{"formula": "CoV2RuO6", "sg": "R3", "case": "+2% biaxial strain in the (0001) plane", "xc": "rSCAN", "remark": "doubtful: the run may have ended in a false, metastable or unconverged electronic or spin state", "net magnetic moment [μB/atom]": 0.43}